| crystal | system | theory | remark | Cu 2p3/2 CLS relative to the substrate component [eV] | Cu 2p3/2 CLS in the initial-state approximation, relative to the substrate peak [eV] | final-state term of ΔE_B(Cu 2p3/2) relative to the substrate peak [eV] |
|---|---|---|---|---|---|---|
| bare Cu2O(111) | surface Cu atom (bonded to 2 O; 1.1 Å below the adsorbate-free surface's top heavy atom; one of 2 alike) beside reacted AlMe3 (split into CH3Al (on O), CH3 (on O) and CH3CuO (with CuO from the slab, with no bond to the surface)), coverage 0.81 per nm² | r2SCAN ΔSCF on r2SCAN+rVV10 geometries | its lab check passed, but had no case like this; another termination may be more stable; the surface is metastable, as it has a lower form; includes a rearrangement of the slab; other products may be lower; less sure for a transition metal in a compound | 0.13 | -0.04 | 0.17 |